{"formula": "Al5Ga3N8", "sg": "P-4", "case": "-3.6% biaxial strain in the (100) plane", "xc": "HSE06@PBE", "calculated E_gap [eV]": 4.4}
{"formula": "In4PAs2Sb", "sg": "P3m1", "case": "P3m1 order with 10% unlike pairs", "xc": "DFT (PBEsol)", "volume per atom [Å3/atom]": 29}
{"formula": "Cu3AgPt", "sg": "Cm", "xc": "EAM (force field)", "lowest optical phonon frequency at Γ (imaginary shown as negative) [cm-1]": 84.88}
{"formula": "SnCoCu2", "sg": "Fm-3m", "xc": "DFT-LDA", "net magnetization [Bohr magnetons per atom]": 0.2}
{"formula": "Zr2Mo3C3Sn2", "sg": "P3m1", "case": "in the unit cell of Ge2Mo3C3Sn2", "xc": "rev-vdW-DF2", "D(E) averaged from about 0.2 eV below to about 0.2 eV above E_F [states/eV per atom]": 0.660}
{"formula": "CaCdCl4", "case": "sheet, -3% uniaxial strain in its plane, at right angles to a shortest lattice vector", "xc": "r2SCAN meta-GGA", "IP [eV]": 8.5}
{"formula": "La2AlRuO6", "sg": "P4/mmm", "xc": "MACE-MPA-0 (machine-learned potential)", "formation energy per atom [eV per atom]": -2.8}
{"formula": "HfGeO4", "sg": "P-4m2", "case": "on the lattice of HfTiO4", "xc": "DFT (PBEsol)", "remark": "without LO-TO splitting", "top zone-centre optical mode [cm-1]": 721}
{"formula": "Rh3Ge2Se2", "sg": "R-3m", "xc": "SevenNet-l3i5 (machine-learned potential)", "lowest optical phonon frequency at Γ (imaginary shown as negative) [cm-1]": -106.0}
{"formula": "AlInZn2O5", "sg": "P63/mmc", "case": "(0001) biaxial strain, ε = +2%", "xc": "DFT-LDA", "volume per atom [Å3/atom]": 11}
{"formula": "L21 FeCo2Si", "xc": "RPBE", "remark": "without LO-TO splitting", "top zone-centre optical mode [cm-1]": 303}
{"formula": "ZrMoN2", "sg": "R-3m", "xc": "WC", "D(E) averaged from about 0.2 eV below to about 0.2 eV above E_F [states/eV per atom]": 0.533}
{"formula": "As2S3", "case": "2D sheet", "xc": "DFT (PBEsol)", "lattice parameter a [angstrom]": 5.857, "b lattice parameter [angstrom]": 8.516, "average nearest-neighbour interatomic distance [angstrom]": 2.270, "distance between the outermost atomic planes [angstrom]": 2.552, "shortest bond length from S to its first coordination sphere [angstrom]": 2.266, "maximum first-shell S–neighbour separation r_max [angstrom]": 2.292}
{"formula": "HgFe3Rb4F12", "sg": "R-3m", "xc": "r2SCAN meta-GGA", "largest on-site spin moment [Bohr magnetons]": 3.780}
{"formula": "K2GeSnBr6", "sg": "P4/m", "case": "pressure: 4 GPa", "xc": "DFT-LDA", "lattice parameter a [angstrom]": 7.234, "c [angstrom]": 5.412, "theoretical density [g cm⁻³]": 4.391, "average nearest-neighbour interatomic distance [angstrom]": 2.761, "average of the 6 shortest interatomic distances from the Ge site [angstrom]": 2.647}
{"formula": "GaAlN2", "sg": "Pmn21", "case": "-1.5% biaxial strain in the (100) plane", "xc": "GLLB-SC", "CBM effective mass [m0]": 0.28}